Simulation summary

According to r2SCAN+rVV10, Be(N3)Cl (Pmma) has a theoretical bandgap of 4.0 eV.
According to HSE06 hybrid DFT, Na2CaMgSb2 (Pmc21) has a theoretical bandgap of 1.5 eV.
At the DD-r2SCANH with spin-orbit coupling level, Cs2ZrO3 (Cmcm) shows a theoretical bandgap of 6.9 eV.
At the HSE06 hybrid DFT level, manganese aluminum telluride (MnAl₂Te₄) (I-4, tetragonal) shows a theoretical bandgap of 2.5 eV.
At the HSE06 hybrid DFT level, RbAgHgS2 (Cmme) shows a theoretical bandgap of 2.1 eV.
According to G0W0 with spin-orbit coupling, AsLu₄Nb₃O₁₆ (P-4, tetragonal) has a theoretical bandgap of 5.9 eV.
At the HSE06 hybrid DFT level, BrClPdS (P-1, triclinic) shows a theoretical bandgap of 2.3 eV.
At the HSE06 hybrid DFT level, lead tantalum oxide (Pb₅Ta₄O₁₅) (C2, monoclinic) shows a theoretical bandgap of 4.1 eV.
According to DFT (PBEsol), Li₂LaAl₄ intermetallic (R-3m, rhombohedral) has a theoretical bandgap of 0.0 eV.
At the HSE06+D3 level, Na2O (Fm-3m) shows a theoretical bandgap of 3.8 eV.
According to r2SCAN+rVV10, strontium indium nitride (Sr₅In₄N₂) (Immm, orthorhombic) has a theoretical bandgap of 0.0 eV.
According to r2SCANh, AgMoO2(AsO4) (Pca21) has a theoretical bandgap of 2.6 eV.
As measured, TiIr (phase not stated) has a band gap of 0 eV (a metal, no gap). According to r2SCAN meta-GGA, TiIr intermetallic (P4/mmm, tetragonal) has a theoretical bandgap of 0.0 eV.
According to HSE06 hybrid DFT, lithium niobium tungsten oxide (LiNbWO₆) (R3, rhombohedral) has a theoretical bandgap of 4.3 eV.
At the DFT (PBEsol) level, CsHgSb (P63/mmc) shows a theoretical bandgap of 0.0 eV.
At the r2SCAN meta-GGA level, cesium silver aluminum arsenide (Cs₂AgAlAs₂) (Ibam, orthorhombic) shows a theoretical bandgap of 1.3 eV.
According to DD-r2SCANH with spin-orbit coupling, Ba2Sr4N3H3 (C2/m) has a theoretical bandgap of 2.8 eV.
At the HSE06 with spin-orbit coupling level, copper zinc titanium sulfide (Cu₂ZnTiS₄) (I-4, tetragonal) shows a theoretical bandgap of 1.8 eV.
According to HSE06 hybrid DFT, BiGa2Se4 (P4/nnc) has a theoretical bandgap of 2.8 eV.
At the HSE06 hybrid DFT level, NaNbSTe (P6₃mc, hexagonal) shows a theoretical bandgap of 0.9 eV.
According to r2SCAN+D4, lithium gallium chloride (LiGaCl₄) (P2₁/c, monoclinic) has a theoretical bandgap of 5.2 eV.
As measured, ScBr3 (R-3) has an optical gap of 3.5 eV (p to d band edge, approximate, optical absorption). According to HSE06+D3, ScBr3 (P63/mmc) has a theoretical bandgap of 3.1 eV.
At the r2SCAN meta-GGA level, silver gold sulfide (Ag₅Au₃S₄) (R-3m, rhombohedral) shows a theoretical bandgap of 1.4 eV.
According to r2SCAN+rVV10, Zr2Zn (I4/mmm) has a theoretical bandgap of 0.0 eV.